Calculated properties

* ordered Ti₀.₅Zr₀.₅Se₀.₅Te₁.₅ (space group P3m1, #156), fixed TiMoSeTe₃ cell: rVV10 (remark: without LO-TO splitting) top optical phonon 262 cm⁻¹
* Li₂CdF₆ (space group Fm3̄m, #225): PET-MAD-S 1.6 (machine-learned potential) (remark: without LO-TO splitting) top optical phonon 526 cm⁻¹